Computed values

crystal & symmetry & system & functional & remark & result \\
\hline
MnP-type NiSi & Pnma & vacancy-mediated Mo diffusion on the Ni sublattice, path: the lowest for long-range travel along one line & RPBE & a rival form or path lies close; not checked against measurements & lowest principal value of the elastic dipole difference, saddle point minus orientation-averaged ground state (positive = expansive) 3.2 eV; intermediate principal value of the saddle-point elastic dipole tensor relative to the orientation-averaged ground state (positive = expansive) 9.8 eV; largest eigenvalue of ΔP$_{ij}$ = P$_{ij}$(saddle) − ⟨P$_{ij}$(ground state)⟩ averaged over orientations (positive for lattice expansion) 14.4 eV \\
the gas-phase dissociative ionization e⁻ + WFCl4 → WFCl3⁺ + Cl + 2 e⁻ & - & - & PBE0-D3(BJ)//ωB97X-D3(BJ) & not checked against measurements & thermodynamic threshold (T = 0 K) 11.25 eV \\
atomic Al adsorbed on Al-terminated γ-TiAl(110) & - & - & rev-vdW-DF2 & - & Bader net charge Q$_{ads}$ -0.16 e; Δφ on adsorption at 1.37 nm² per adsorbate 0.09 eV; maximum harmonic vibrational wavenumber of the adsorbate 195 cm^-1 \\
one Ir adatom on freestanding monolayer h-BN with a single V_B, in-plane lattice expanded by 2% biaxially & - & initial adsorption site, periodic layer of 71 atoms per supercell & HSE06+rVV10 on r2SCAN+rVV10 geometries & - & E$_{HOMO}$ − E$_{vac}$ (atom side) -5.68 eV; lowest unoccupied molecular orbital (LUMO) energy with respect to the vacuum on the atom's side of the sheet -2.32 eV \\
the gas-phase reaction Si(NEt2)4 + H2S → Si(NEt2)3(SH) + HNEt2 & - & - & transition-state theory on r2SCAN-D4//PBE0-D3(BJ) & not checked against measurements; the barrier from the reactants' complex may be much higher & log10 of the pseudo-first-order rate constant in s⁻¹ at 100 Pa of co-reactant and 200 °C -18.2; log10 of the pseudo-first-order rate constant in s⁻¹ at 100 Pa of co-reactant and 300 °C -14.8; log10 of the pseudo-first-order rate constant in s⁻¹ at 100 Pa of co-reactant and 400 °C -12.3 \\
Si in place of one Ti atom 1.0 Å below the Si-terminated C49-TiSi2(021) surface & - & axes a < c < b & RPBE on rescaled rev-vdW-DF2 geometries & the same calculation in rev-vdW-DF2 missed its lab check on pure metals; the real surface would probably be partly covered by its own adatoms & substitution energy E$_{sub}$ (Si on the Ti site, elemental solid reference states) 2.63 eV \\
methylated a-SiO$_{2}$ slab modeling SiOCH, bearing 2.8 Si-CH$_{3}$ groups and 1.4 OH groups per nm² & - & reaction PhPO3H2 → C6H6O3P* + H* (by O-H scission, opening one of the surface's Si-O bonds; PhPO3H2 = phenylphosphonic acid), 1.45 nm² surface unit cell, gas-phase pressure of 10 Pa & transition-state theory on rev-vdW-DF2//r2SCAN+rVV10 & this method missed its lab check on sticking probabilities; a lower path may exist; one patch of a glass that a learned potential made; the slab may have a lower form; with estimated vibrations & log10 of the forward rate constant from the adsorbed state (s⁻¹) at 250 °C -3.3 \\
gas-phase reaction PH2I → PH2 + I & - & - & ωB97M-V//PBE0-D3(BJ) & - & bond dissociation enthalpy at 298 K 204.5 kJ mol⁻¹; G(products) − G(reactants) at 298 K and 1 bar 169 kJ mol⁻¹; G(products) − G(reactants) at 500 K and 1 bar 145 kJ mol⁻¹; G(products) − G(reactants) at 700 K and 1 bar 121 kJ mol⁻¹ \\
dissociative electron attachment to gas-phase CHF$_{3}$ yielding H⁻ and CF$_{3}$ & - & - & B2GP-PLYP-D3(BJ)//ωB97X-D3(BJ) & not checked against measurements & thermodynamic threshold (T = 0 K) 3.91 eV \\
amorphous In-Ga oxide (In:Ga = 3:1) & - & O atom (bonded to 4 In at 2.14 to 2.31 Å), defect-free, quenched sample 3 & LAK on r2SCAN geometries & such values missed their lab check; a learned potential made the glass & nuclear quadrupole coupling constant C_Q of ¹⁷O 2.20 MHz \\
gaseous MoO2Cl(OtBu) & - & name: (tert-butoxo)chlorodioxomolybdenum & binary-encounter-Bethe (BEB) theory on Hartree-Fock orbitals with an ωB97M-V threshold & not checked against measurements; Hartree-Fock's electronic state may differ from DFT's & Maxwell-averaged electron ionisation rate coefficient ⟨σv⟩ at T$_{e}$ = 2 eV 1.5e-16 m³/s; Maxwell-averaged electron ionisation rate coefficient ⟨σv⟩ at T$_{e}$ = 3 eV 1.8e-15 m³/s; Maxwell-averaged electron ionisation rate coefficient ⟨σv⟩ at T$_{e}$ = 5 eV 1.6e-14 m³/s; Maxwell-averaged electron ionisation rate coefficient ⟨σv⟩ at T$_{e}$ = 10 eV 1.1e-13 m³/s \\
Ru in place of one Ni atom 5.2 Å below the ferromagnetic Ni(100) surface & - & - & rev-vdW-DF2 & - & Ru z-coordinate relative to the top atoms of the clean slab (positive towards vacuum) -5.17 angstrom; deviation of the ruthenium atom from the regular lattice position 0.03 angstrom; r(Ru–nearest Ni) 2.48 angstrom; Ru Bader charge -0.03 e; change in the slab's magnetic moment -0.1 μB; maximal displacement magnitude among host atoms 0.07 angstrom \\
the reaction HCOO* → HCO* + O* on Mo(111) & - & - & rev-vdW-DF2 & this method missed its lab check & activation energy (E$_{a}$) relative to the adsorbed reactant state 0.73 eV \\
antipolar o-ZrO$_{2}$ (Pbca) & - & in-plane cell vectors of the polar phase's (111) plane scaled by 0% biaxial strain, own orientation of lowest energy & r2SCAN+rVV10 & not checked against measurements & min(a$_{pc}$, b$_{pc}$, c$_{pc}$) 5.043 angstrom; b$_{pc}$ (a$_{pc}$ ≤ b$_{pc}$ ≤ c$_{pc}$) 5.084 angstrom; maximum pseudocubic lattice parameter 5.265 angstrom \\
metal-ferroelectric-metal stack of (001)-oriented Pca2_1 Hf$_{0.5}$Zr$_{0.5}$O$_{2}$ and Si-terminated CoSi$_{2}$(001) at zero bias & - & 8 cation planes thick, ordered alloy, fluorite-type CoSi2 strained to fit the film, abrupt single-domain model, polarization counted from cubic fluorite, with 1 O removed for each outermost cation at its top interface, polarized toward the top interface, at the interface that the polarization points away from & r2SCAN+rVV10 & not checked against measurements; the electrode is strained by up to 5.1% & areal density of Hf(film)–Si(electrode) contacts 11.4 per nm²; d$_{min}$(Hf_film–Si_electrode) 3.17 angstrom; avg. contact length, film Hf to electrode Si 3.30 angstrom \\
gaseous AlMe2(NH2) & - & name: amidodimethylaluminium & ωB97M-V without VV10//ωB97X-D3(BJ) & not checked against measurements & isotropic static electronic polarizability 9.21 Å3 \\
Hf$_{0.5}$Zr$_{0.5}$O$_{2}$ (polar orthorhombic, Pca2_1) co-doped with Y on 6.25% and Ce on 3.12% of cation sites, with charge-compensating vacancies on 1.56% of the O sublattice & - & mechanically free, single SQS configuration Zr$_{15}$Hf$_{14}$Y$_{2}$CeO$_{63}$, uniform polarization flip, spacer layers turn polar and polar layers turn into spacers & r2SCAN+rVV10 & not checked against measurements & ferroelectric switching energy barrier 44.8 meV per formula unit; ΔE(reversed − initial), same dopant site occupancy 20.9 meV per formula unit; spontaneous polarisation along c, taken as half the switched charge 46.3 μC/cm² \\
AlB2-type NbB$_{2}$ & - & single-crystalline, (11$\bar{2}$0) top surface, in-plane current with I ⟂ [0001], specularity parameter p = 0 at all surfaces & r2SCAN + a Boltzmann size-effect model & not checked against measurements; its bulk resistivity comes from a calculation that missed its lab check & resistivity of a 5 nm wide square wire at 295 K 22.2 micro-ohm cm; resistivity of a 10 nm wide square wire at 295 K 15.9 micro-ohm cm; resistivity of a 20 nm wide square wire at 295 K 12.7 micro-ohm cm \\
gas-phase EI fragmentation CHF$_{2}$ + e⁻ → [CF$_{2}$]⁺ + H + 2e⁻ & - & - & CCSD(T)//ωB97X-D3(BJ) & not checked against measurements & thermodynamic threshold (T = 0 K) 14.07 eV \\
InAs & F-43m & Sn on As's site at the coherent twin boundary on (111), a rotation twin, charge -1 & PBEsol on r2SCAN geometries & not checked against measurements & dopant segregation energy at the site closest to the fault plane, taken from the side of the polar fault with the lower dopant energy, negative values meaning segregation is favored 0.010 eV; dopant segregation energy at the most favorable site near the fault, taken from the side of the polar fault with the lower dopant energy, negative values meaning segregation is favored 0.004 eV \\
N on O's site in amorphous InGaZnO4 (cooled at 3 K/ps) & - & at an O site originally bonded to Zn at 1.98 Å, In at 2.15 Å, In at 2.17 Å, In at 2.19 Å, Fermi level at the conduction band minimum, against ½N2 and ½O2 & HISS & a learned potential made the glass; not checked against measurements, and a related check on crystals missed; one site in one model & formation energy of the defect in the +1 charge state 6.93 eV; formation energy of the defect in the -1 charge state 4.02 eV \\
amorphous In-Ga-Zn oxide (In:Ga:Zn = 1:2:1) & - & O atom (bonded to 1 Ga and 3 Zn; 3.99 Å from the defect) at an O vacancy (charge 0; the missing O was bonded to 1 In and 2 Ga; nearest metals Ga at 1.4 Å, In at 1.7 Å, Ga at 2.9 Å, Zn at 3.3 Å and Ga at 3.4 Å) & HSE06 on r2SCAN geometries & such values missed their lab check; a learned potential made the glass & nuclear quadrupole coupling constant C_Q of ¹⁷O -3.78 MHz \\
hexagonal ReB$_{2}$ & - & at the r2SCAN equilibrium geometry & r2SCAN + SOC + Boltzmann transport with a constant relaxation time & the same calculation in r2SCAN missed its lab check on Hall coefficients for a constant mean free path; the mean Hall coefficient's sign depends on the scattering that is assumed; so anisotropic that a polycrystal's value can lie far from the mean & weak-field ordinary Hall coefficient at 295 K with the magnetic field along the a axis 0.954 ×10⁻¹⁰ m³/C; low-field ordinary Hall coefficient R$_{H}$ at 295 K for B ∥ c -2.50 ×10⁻¹⁰ m³/C; direction-averaged initial slope dρ_H/dB of the ordinary Hall resistivity at 295 K (negative if electron-like) -0.196 ×10⁻¹⁰ m³/C \\
gas-phase dissociative electron attachment e⁻ + GeMeF3 → GeF3⁻ + CH3 & - & - & B2GP-PLYP-D3(BJ)//ωB97X-D3(BJ) & not checked against measurements & thermodynamic threshold (T = 0 K) -0.08 eV \\